{"compound": "technetium–rhenium neutral-atom pair in isolation", "system": "lowest-energy state found, classical scattering from the repulsive branch, Tc incident on Re at rest, as a function of laboratory energy", "method": "scalar-relativistic r2SCAN", "remark": "not checked against measurements", "nuclear stopping cross section at 153 eV [eV Å²]": 323, "nuclear stopping cross section at 458 eV [eV Å²]": 666, "nuclear stopping cross section at 1526 eV [eV Å²]": 1340, "nuclear stopping cross section at 4577 eV [eV Å²]": 2260}